Formula & Symmetry & Case & Theory & Remark & Result \\
\hline
amorphous gallium-zinc oxide (2:1 Ga:Zn) & - & Ga atom (neighbours O at 1.86, 1.88 and 1.94 Å; H at 1.56 Å; nearest metal Ga at 3.13 Å; 1.56 Å from the defect) at an O vacancy holding one H (charge -1; as H on metal; the missing O was bonded to 3 Ga; nearest metals Ga at 1.5 Å, Ga at 1.7 Å, Ga at 2.1 Å, Zn at 3.6 Å and Ga at 3.6 Å) & LAK ΔSCF on r2SCAN geometries & not checked against measurements; a learned potential made the glass; metals trap two of the electrons; without the cell's charged background, about 0.2 eV higher per unit of positive charge & E$_B$(Ga 2p) − ⟨E$_B$(Ga 2p, defect-free film)⟩ -0.15 eV \\
Al$_{0.25}$Ga$_{0.75}$N grown pseudomorphically on GaN(0001) & - & Ga atom (bonded to 1 H at 1.83 Å and 4 N at 1.97 to 2.02 Å; bonded to the added H; 3.5 Å into the GaN from the interface at the Ga face (0001) of GaN) at interstitial H (charge -1; 2.9 Å into the GaN from the interface at the Ga face (0001) of GaN) in a stack & r2SCAN ΔSCF on HSE06 geometries & atoms' shifts narrowly missed their lab check; one small model of the interface; the alloy is an ordered stand-in & ΔE$_B$(Ga 2p) relative to the same atom in the defect-free system -0.70 eV \\
amorphous gallium-zinc oxide (1:2 Ga:Zn) & - & Ga atom (neighbours O at 1.82, 1.85 and 1.89 Å; H at 1.55 Å; nearest metal Zn at 2.97 Å; 1.55 Å from the defect) at an O vacancy holding two H (charge 0; as two H on metals; the missing O was bonded to 2 Ga and 1 Zn; nearest metals Zn at 1.7 Å, Ga at 2.3 Å, Ga at 2.3 Å, Zn at 3.4 Å and Ga at 3.4 Å) & LAK ΔSCF on r2SCAN geometries & not checked against measurements; a learned potential made the glass & E$_B$(Ga 2p) − ⟨E$_B$(Ga 2p, defect-free film)⟩ 0.06 eV \\
amorphous indium-gallium oxide (1:2 In:Ga) & - & Ga atom (with a share of the trapped electrons; neighbours O at 1.82, 1.96 and 2.01 Å; nearest metal In at 2.64 Å; 1.63 Å from the defect) at an O vacancy (charge 0; the missing O was bonded to 2 In and 1 Ga; nearest metals Ga at 1.6 Å, In at 1.7 Å, In at 2.7 Å, In at 2.9 Å and Ga at 3.4 Å) & HSE06 ΔSCF on r2SCAN geometries & not checked against measurements; a learned potential made the glass & E$_B$(Ga 2p) − ⟨E$_B$(Ga 2p, defect-free film)⟩ -0.45 eV \\
amorphous In-Ga oxide (In:Ga = 1:5) & - & Ga atom (with a share of the trapped electrons; neighbours O at 1.89, 2.00 and 2.04 Å; nearest metal Ga at 2.83 Å; 1.51 Å from the defect) at an O vacancy (charge 0; the missing O was bonded to 4 Ga; nearest metals Ga at 1.5 Å, Ga at 2.0 Å, Ga at 2.3 Å, Ga at 2.4 Å and Ga at 3.3 Å) & HSE06 ΔSCF on r2SCAN geometries & not checked against measurements; a learned potential made the glass & E$_B$(Ga 2p) − ⟨E$_B$(Ga 2p, defect-free film)⟩ -0.85 eV \\
amorphous In-Ga-Zn oxide (In:Ga:Zn = 2:1:2) & - & nearest metal to an H on metal at interstitial H (charge -1) & r2SCAN ΔSCF & not checked against measurements; a learned potential made the glass; without the cell's charged background, about 0.2 eV higher per unit of positive charge; some sites include a lasting rearrangement of the glass; most sites probably have a lower form & mean shift in Ga 2p core-electron binding energy (ΔCEBE) across 5 sites where the atom is gallium, measured from that element's average in the defect-free film -0.08 eV; lowest Ga 2p chemical shift from the mean gallium binding energy in the defect-free film (5 sites where the atom is gallium) -0.36 eV; Ga 2p BE shift vs. the defect-free film's Ga mean (highest of 5 sites occupied by Ga) 0.10 eV; mean shift in Zn 2p core-electron binding energy (ΔCEBE) across 16 sites where the atom is zinc, measured from that element's average in the defect-free film -0.07 eV; lowest Zn 2p chemical shift from the mean zinc binding energy in the defect-free film (16 sites where the atom is zinc) -0.72 eV; Zn 2p BE shift vs. the defect-free film's Zn mean (highest of 16 sites occupied by Zn) 0.35 eV \\
4H-SiC & P6$_3$mc, no. 186 & gallium-carbon pair (Ga$_\text{Si}$–C$_\text{Si}$), 4H polytype, charge -1, on the Si site with 4 C at 1.89 to 1.90 Å and the Si site with 4 C at 1.88 to 1.89 Å, atom: Ga with 4 C at 1.98 to 2.03 Å, part of the defect & r2SCAN ΔSCF & such values missed their lab check, which had only other elements & Ga 2p core-level binding energy shift relative to substitutional Ga on the Si site in charge state -1 -0.03 eV; initial-state contribution to the Ga 2p core-level shift relative to substitutional Ga on the Si site in charge state -1 -0.02 eV; final-state component of the Ga 2p CLS (vs. Ga_Si with q = -1) -0.01 eV \\
amorphous In-Ga-Zn oxide (In:Ga:Zn = 2:3:1) & - & Ga atom (neighbours O at 1.83, 1.87, 1.93, 2.03 and 2.09 Å; nearest metal Ga at 3.01 Å; 2.85 Å from the defect) at interstitial H (charge +1; as a hydroxyl; nearest metals Ga at 2.6 Å, Ga at 2.6 Å, In at 2.7 Å, Zn at 2.8 Å and Ga at 2.8 Å) & LAK ΔSCF on r2SCAN geometries & not checked against measurements; a learned potential made the glass; includes a lasting rearrangement of the glass; without the cell's charged background, about 0.2 eV higher per unit of positive charge & E$_B$(Ga 2p) − ⟨E$_B$(Ga 2p, defect-free film)⟩ -0.01 eV \\
amorphous indium-gallium oxide (2:1 In:Ga) & - & Ga atom (neighbours O at 1.83, 1.86, 2.08 and 2.11 Å; H at 1.54 Å; nearest metal In at 3.20 Å; 1.54 Å from the defect) at an O vacancy holding two H (charge 0; as two H on metals; the missing O was bonded to 1 In and 2 Ga; nearest metals Ga at 1.9 Å, Ga at 2.0 Å, In at 2.5 Å, In at 3.1 Å and In at 3.3 Å) & LAK ΔSCF on r2SCAN geometries & not checked against measurements; a learned potential made the glass & E$_B$(Ga 2p) − ⟨E$_B$(Ga 2p, defect-free film)⟩ -0.36 eV \\
a-InGaZnO (In:Ga:Zn = 1:2:1) & - & Ga atom (neighbours O at 1.90, 1.92, 1.99 and 2.01 Å; H at 1.63 Å; nearest metal Ga at 2.84 Å; 1.63 Å from the defect) at interstitial H (charge -1; as H on metal; nearest metals Ga at 1.6 Å, Ga at 1.8 Å, Ga at 2.8 Å, In at 3.0 Å and Ga at 3.2 Å) & LAK ΔSCF on r2SCAN geometries & not checked against measurements; a learned potential made the glass; usually not the lowest form at this charge; without the cell's charged background, about 0.2 eV higher per unit of positive charge & E$_B$(Ga 2p) − ⟨E$_B$(Ga 2p, defect-free film)⟩ -0.60 eV \\
amorphous gallium-zinc oxide (1:1 Ga:Zn) & - & Ga atom (with a share of the trapped electrons; neighbours O at 1.94, 1.95 and 1.95 Å; nearest metal Zn at 2.35 Å; 2.52 Å from the defect) at interstitial H (charge -1; as a hydroxyl; nearest metals Ga at 2.5 Å, Zn at 2.6 Å, Zn at 2.7 Å, Ga at 2.7 Å and Ga at 3.6 Å) & r2SCAN ΔSCF & not checked against measurements; a learned potential made the glass; metals trap two of the electrons; includes a lasting rearrangement of the glass; without the cell's charged background, about 0.2 eV higher per unit of positive charge & E$_B$(Ga 2p) − ⟨E$_B$(Ga 2p, defect-free film)⟩ -0.13 eV \\
HfO$_2$/GaAs(110) & - & Ga atom (bonded to 1 O at 2.04 Å and 3 As at 2.42 to 2.49 Å; 2.4 Å from the defect's centre; 1.1 Å into the GaAs from the interface) at an As dangling bond (backed by three Ga) (charge -1; 0.7 Å into the GaAs from the interface) in a stack & HSE06 ΔSCF & atoms' shifts narrowly missed their lab check; one small model of the interface & ΔE$_B$(Ga 2p) relative to the same atom in the defect-free system -0.56 eV \\
all-amorphous Al$_2$O$_3$-on-In$_3$GaZn$_2$O$_8$ stack & - & Ga atom (bonded to 5 O at 1.84 to 2.11 Å; 3.0 Å from the defect's centre; at the interface) at an O vacancy with added N (charge +3; spin moment 2 μB; 1.1 Å into the amorphous In3GaZn2O8 from the interface) in a stack & HSE06 ΔSCF & atoms' shifts narrowly missed their lab check; one small model of the interface; the mean of any spin-split line; includes a wider rearrangement of the stack; atoms move off their sites & gallium 2p binding energy minus its average over the interior of the amorphous In$_3$GaZn$_2$O$_8$ lacking the defect 1.20 eV \\
amorphous indium-gallium oxide (1:1 In:Ga) & - & Ga atom (neighbours O at 1.81, 1.88 and 1.97 Å; H at 1.56 Å; nearest metal Ga at 2.77 Å; 1.56 Å from the defect) at an O vacancy holding one H (charge -1; as H on metal; the missing O was bonded to 1 In and 2 Ga; nearest metals Ga at 2.0 Å, Ga at 2.2 Å, In at 2.3 Å, In at 2.8 Å and In at 3.5 Å) & HSE06 ΔSCF on r2SCAN geometries & not checked against measurements; a learned potential made the glass; metals trap two of the electrons, and in HSE06 such forms are almost never as stable as charge +1; includes a lasting rearrangement of the glass; without the cell's charged background, about 0.2 eV higher per unit of positive charge & E$_B$(Ga 2p) − ⟨E$_B$(Ga 2p, defect-free film)⟩ 0.40 eV \\
amorphous In-Ga-Zn oxide (In:Ga:Zn = 1:3:6) & - & Ga atom (neighbours O at 1.82, 1.84, 1.85 and 1.88 Å; nearest metal Zn at 2.84 Å; 3.35 Å from the defect) at an O vacancy (charge +2; the missing O was bonded to 1 Ga and 3 Zn; nearest metals Zn at 2.2 Å, Ga at 2.3 Å, Zn at 2.5 Å, Zn at 2.6 Å and Ga at 3.1 Å) & LAK ΔSCF on r2SCAN geometries & not checked against measurements; a learned potential made the glass; includes a lasting rearrangement of the glass; without the cell's charged background, about 0.2 eV higher per unit of positive charge & E$_B$(Ga 2p) − ⟨E$_B$(Ga 2p, defect-free film)⟩ -0.12 eV \\
a-InGaZnO (In:Ga:Zn = 3:2:1) & - & Ga atom (neighbours O at 1.82, 1.83, 1.85 and 1.92 Å; nearest metal Ga at 2.84 Å), defect-free, quenched sample 7 & r2SCAN ΔSCF & not checked against measurements; a learned potential made the glass & E$_B$(Ga 2p) − ⟨E$_B$(Ga 2p, defect-free film)⟩ 0.14 eV \\
a-InGaZnO (In:Ga:Zn = 1:3:2) & - & metal atom (of those within 4 Å) whose 1s level changes most at an O vacancy (charge +2) & HSE06 ΔSCF on r2SCAN geometries & not checked against measurements; a learned potential made the glass; without the cell's charged background, about 0.2 eV higher per unit of positive charge; some sites include a lasting rearrangement of the glass & mean shift in Ga 2p core-electron binding energy (ΔCEBE) across 14 sites where the atom is gallium, measured from that element's average in the defect-free film 0.61 eV; lowest Ga 2p chemical shift from the mean gallium binding energy in the defect-free film (14 sites where the atom is gallium) 0.17 eV; Ga 2p BE shift vs. the defect-free film's Ga mean (highest of 14 sites occupied by Ga) 0.93 eV; mean shift in In 3d core-electron binding energy (ΔCEBE) across 6 sites where the atom is indium, measured from that element's average in the defect-free film 0.35 eV; lowest In 3d chemical shift from the mean indium binding energy in the defect-free film (6 sites where the atom is indium) -0.50 eV; In 3d BE shift vs. the defect-free film's In mean (highest of 6 sites occupied by In) 0.88 eV \\
amorphous Ga-Zn oxide (Ga:Zn = 5:1) & - & nearest metal to an H on metal at an O vacancy holding two H (charge +2) & LAK ΔSCF on r2SCAN geometries & not checked against measurements; a learned potential made the glass; without the cell's charged background, about 0.2 eV higher per unit of positive charge & mean shift in Ga 2p core-electron binding energy (ΔCEBE) across 8 sites where the atom is gallium, measured from that element's average in the defect-free film 0.32 eV; lowest Ga 2p chemical shift from the mean gallium binding energy in the defect-free film (8 sites where the atom is gallium) 0.02 eV; Ga 2p BE shift vs. the defect-free film's Ga mean (highest of 8 sites occupied by Ga) 0.75 eV \\
amorphous Al2O3 on β-Ga2O3(-201) & - & Ga atom (bonded to 3 O at 1.93 to 2.13 Å; 1.5 Å from the defect's centre; 3.8 Å into the β-Ga2O3 from the interface) at an O vacancy (charge 0; 3.1 Å into the β-Ga2O3 from the interface) in a stack & r2SCAN ΔSCF on HSE06 geometries & atoms' shifts narrowly missed their lab check; one small model of the interface; the glass has partly ordered & ΔE$_B$(Ga 2p) relative to the same atom in the defect-free system -0.94 eV \\
GaN capped with SiO$_2$ on its polar surfaces & - & Ga atom (bonded to 3 N at 1.93 to 1.99 Å and 1 O at 1.96 Å; bonded to the added O; 0.8 Å into the GaN from the interface at the Ga face (0001) of GaN) at a Ga dangling bond (backed by three N) with added O (charge -1; 0.2 Å into the GaN from the interface at the Ga face (0001) of GaN) in a stack & PBEsol ΔSCF on HSE06 geometries & atoms' shifts narrowly missed their lab check; one small model of the interface & ΔE$_B$(Ga 2p) relative to the same atom in the defect-free system 0.09 eV; initial-state term of ΔE$_B$(Ga 2p) relative to the same atom in the defect-free model -0.08 eV; ΔE$_B$^final(Ga 2p), screening term only, vs. the same atom without the defect 0.17 eV \\
a-InGaZnO (In:Ga:Zn = 3:1:1) & - & Ga atom (neighbours O at 1.82, 1.83 and 1.84 Å; H at 1.59 Å; nearest metal In at 2.84 Å; 1.59 Å from the defect) at an O vacancy holding one H (charge +1; as H on metal; the missing O was bonded to 2 In, 1 Ga and 1 Zn; nearest metals Ga at 1.8 Å, Zn at 2.3 Å, In at 2.6 Å, In at 2.9 Å and In at 3.1 Å) & LAK ΔSCF on r2SCAN geometries & not checked against measurements; a learned potential made the glass; without the cell's charged background, about 0.2 eV higher per unit of positive charge & E$_B$(Ga 2p) − ⟨E$_B$(Ga 2p, defect-free film)⟩ -0.14 eV \\
all-amorphous HfO$_2$-on-InGa$_3$Zn$_2$O$_8$ stack & - & Ga atom (bonded to 4 O at 1.79 to 1.92 Å; 2.3 Å from the defect's centre; 2.0 Å into the amorphous InGa3Zn2O8 from the interface) at an O vacancy with added 2 F (charge 0; 2.4 Å into the amorphous InGa3Zn2O8 from the interface) in a stack & PBEsol ΔSCF on HSE06 geometries & atoms' shifts narrowly missed their lab check; one small model of the interface & ΔE$_B$(Ga 2p) relative to the same atom in the defect-free system 0.32 eV; initial-state term of ΔE$_B$(Ga 2p) relative to the same atom in the defect-free model 0.31 eV; ΔE$_B$^final(Ga 2p), screening term only, vs. the same atom without the defect 0.01 eV \\
amorphous gallium-zinc oxide (1:5 Ga:Zn) & - & Ga atom (neighbours O at 1.81, 1.82 and 1.83 Å; H at 1.65 Å; nearest metal Zn at 2.89 Å; 1.65 Å from the defect) at an O vacancy holding two H (charge 0; as two H on metals; the missing O was bonded to 1 Ga and 3 Zn; nearest metals Ga at 1.8 Å, Zn at 2.0 Å, Zn at 2.7 Å, Zn at 2.8 Å and Zn at 3.1 Å) & r2SCAN ΔSCF & not checked against measurements; a learned potential made the glass & E$_B$(Ga 2p) − ⟨E$_B$(Ga 2p, defect-free film)⟩ -0.12 eV \\
all-amorphous Al$_2$O$_3$-on-InGaZnO$_4$ stack & - & Ga atom (bonded to 4 O at 1.79 to 1.88 Å; 3.1 Å from the defect's centre; 0.3 Å into the amorphous InGaZnO4 from the interface) at an O vacancy with added H (charge +3; 2.1 Å into the amorphous InGaZnO4 from the interface) in a stack & PBEsol ΔSCF on HSE06 geometries & atoms' shifts narrowly missed their lab check; one small model of the interface; includes a wider rearrangement of the stack; an unsure alignment; atoms move off their sites; the passivant doesn't stay bonded at the defect & gallium 2p binding energy minus its average over the interior of the amorphous InGaZnO$_4$ lacking the defect 0.47 eV; Ga 2p core-level shift in the initial-state approximation, relative to the average for atoms inside the amorphous InGaZnO$_4$ in the absence of the defect 0.25 eV; screening contribution to the Ga 2p binding-energy shift with respect to the average inside the a-InGaZnO$_4$ without the defect 0.22 eV \\